Simulation summary

hexagonal ordered Ba0.5Sr0.5Pd2Ge (P-6m2)
functional: r2SCAN
g(E_F): 0.51 per eV per atom

orthorhombic C3H9N3O2 (P212121)
functional: r2SCAN+rVV10
number of electrons in occupied 2p states per N atom: 4.0
occupied N 2p band centre relative to the VBM: -4.79 eV

tetragonal KH4F5 (I41/a)
functional: r2SCAN
formation energy: -2.00 eV atom⁻¹

CuAuSn (I4/mmm)
functional: r2SCAN
density of states at the Fermi level with spin-orbit coupling: 0.30 per eV per atom

cubic NbMnRuAl (F-43m)
functional: r2SCAN
elastic constant C11: 202 GPa
elastic constant C12: 142 GPa
elastic constant C44: 114 GPa

monoclinic Ag4CuSn3Se8 (C2/m)
functional: r2SCAN
formation energy: -0.28 eV atom⁻¹

trigonal Sr6N3HI2 (P-3m1)
functional: r2SCAN
electronic band gap at the r2SCAN level without SOC: 2.27 eV

orthorhombic SmAuAl (Pnma)
functional: r2SCAN
number of electrons in occupied 5d states per Sm atom: 2.2
barycentre of the filled part of the Sm 5d band referenced to the Fermi energy: -2.37 eV
number of electrons in occupied 5d states per Au atom: 9.5
barycentre of the filled part of the Au 5d band referenced to the Fermi energy: -5.28 eV
number of electrons in occupied 3p states per Al atom: 2.4
barycentre of the filled part of the Al 3p band referenced to the Fermi energy: -2.49 eV